First-principles data

Q: What does r²SCAN+rVV10 give for the band of the O-H stretch of weakly hydrogen-bonded OH bonded to Si (the 3rd highest in wavenumber of 3 such; one mode per cell) at the reacting site after the step Hf-O-H* + ZrCl4 → Hf-O-ZrCl3* + HCl (earlier: HfCl4 binds at O-H and loses Cl as HCl, then H2O replaces the grafted group's Cl with OH, releasing HCl (three times)) on (101)-oriented alpha-cristobalite SiO2 with 4.9 Q3 Si-OH surface sites per nm² (1.6 nm² cell) (remark: not checked against measurements; the product may have lower forms)?
A: The infrared intensity (per cell, field normal to the surface) is 170 km/mol.

Task: estimate the r²SCAN+rVV10 result for the etch step NF3(g) → F (on 1 Ti) + F (on 2 Ti) + NF (on 1 O), which frees NOF, with the surface's Ti-O and Ti-O parted (NF3 breaking its N-F bond) on bare anatase TiO2(101) surface (1.16 nm² cell) (remark: not checked against measurements).
Answer: activation barrier (from the adsorbed state) 0.62 eV, transition-state energy (relative to the separated reactants) 0.18 eV, reverse barrier 4.07 eV and overall barrier (largest rise from any state to a later one) 0.62 eV

Q: What does r2SCAN give for an In atom (bonded to 6 O; 2.91 Å from the defect) (the lower in coupling of 2 such) at interstitial H (charge +1; as a hydroxyl; nearest metals Ga at 2.4 Å, In at 2.6 Å, Ga at 2.6 Å, In at 2.9 Å and In at 2.9 Å) in amorphous In-Ga-Zn-O (In:Ga:Zn = 3:1:1) (remark: such values missed their lab check, which had only other elements; a learned potential made the glass)?
A: The quadrupole coupling C_Q of ¹¹⁵In is -280 MHz and the field-gradient asymmetry η is 0.32.

Task: estimate the transition-state theory with Eckart tunneling on ωB97M-V//ωB97X-D3(BJ) result for the vapor-phase conversion of RhCl(CO)2 into RhHClF(CO)2 via HF oxidative addition (remark: this method missed its lab check on rates; may be far slower at low pressure).
Answer: log10 of the rate constant in cm³ molecule⁻¹ s⁻¹ (100 °C, high-pressure limit) -21.6, log10 of the rate constant in cm³ molecule⁻¹ s⁻¹ (200 °C, high-pressure limit) -19.8, log10 of the rate constant in cm³ molecule⁻¹ s⁻¹ (300 °C, high-pressure limit) -18.5 and log10 of the rate constant in cm³ molecule⁻¹ s⁻¹ (400 °C, high-pressure limit) -17.7